Computed values

Calculations on orthorhombic Ca2Pd2CoNiP4 (C222) with HISS yield a density of states N(E) averaged over approximately EF ± 0.2 eV of 0.243 states/eV per atom, a spin polarisation near the Fermi level of -0.56 % and a highest spin moment of any atom of 1.881 μ_B.

With HSE03, we obtain for cubic Sc4PSe3 (Pm-3m) (biaxial ε∥ = -1%, (111) plane) (remark: doubtful) a density of states N(E) averaged over approximately EF ± 0.2 eV of 0.482 states/eV per atom.

Calculations on rocksalt beryllium telluride with OFR2 yield a density of states N(E) averaged over approximately EF ± 0.2 eV of 0.308 states/eV per atom, a mean carrier speed at the Fermi energy of 6.541 10⁵ m/s and a relative energy vs. the sphalerite-type polymorph of 501.7 meV/atom.

With MS-PBEl, we obtain for rhombohedral Mo2CrMn3 (R-3m) (biaxial ε∥ = -0.5%, (0001) plane) a density of states N(E) averaged over approximately EF ± 0.2 eV of 1.329 states/eV per atom, a strain-induced change in total energy of 1.014 meV/atom and an avg. in-plane stress (+ = tension) of -2.267 GPa.

With vdW-DF3-opt2, we obtain for orthorhombic ZrMoSi (Fmmm) a density of states N(E) averaged over approximately EF ± 0.2 eV of 0.760 states/eV per atom.

With OFR2, we obtain for tetragonal Hf3Fe2Ni (P4/mmm) (+1% axial strain in the [100] direction) a density of states N(E) averaged over approximately EF ± 0.2 eV of 0.781 states/eV per atom, a strain-induced change in total energy of 1.096 meV/atom and a uniaxial stress (tension positive) of 2.466 GPa.

Calculations on NbS2 (P42/mnm) (at 2.5 GPa) with r2SCAN yield a density of states N(E) averaged over approximately EF ± 0.2 eV of 0.510 states/eV per atom.

Calculations on hexagonal BaPd2Cu3 (P6/mmm) with r2SCAN+SOC yield a density of states N(E) averaged over approximately EF ± 0.2 eV of 0.277 states/eV per atom.